Simulation summary

one-shot HSE06 on r²SCAN+rVV10 orbitals and geometries predicts that an isolated slab with 2 metal-atom layers built from bulk P21/c HfO$_2$ in the (100) orientation (bare surfaces) (remark: this method missed its lab check; the k-mesh can miss a band edge) has an IP (bulk VBM, average of both sides) of 8.43 eV. HSE06 on r²SCAN+rVV10 geometries gives a free-standing (001) film of 3 cation layers cut from monoclinic (P21/c) Hf0.5Zr0.5O2 (Hf and Zr in alternate planes, bare) (remark: not checked against measurements; it may have no barrier to the lower form; only metastable; the k-mesh can miss a band edge) an ionisation potential referenced to the higher of the two faces' vacuum levels of 8.09 eV, a surface ionization potential on the side where the vacuum level lies lower of 7.80 eV, an electron affinity E$_{ea}$ of the termination with the higher vacuum energy of 3.00 eV, a χ (surface with lower E$_{vac}$) of 2.72 eV and a calculated E$_{gap}$ (counting any surface states) of 5.08 eV. one-shot HSE06 on r²SCAN+rVV10 orbitals and geometries gives a freestanding ZrO$_2$ membrane with (001) faces and 6 cation layers, derived from the antipolar orthorhombic Pbca polymorph (indexed to lattice parameters 10.1, 5.3 and 5.1 Å, clean slab with relaxed in-plane lattice vectors, areas of the bulk-truncated slab) (remark: this method missed its lab check; the k-mesh can miss a band edge) an IP (bulk VBM, average of both sides) of 7.94 eV.